Simulation summary

Au2CuAlTe4 (P1, triclinic) by rev-vdW-DF2 → density of states within about 0.4 eV of the Fermi level 0.522 states/eV per atom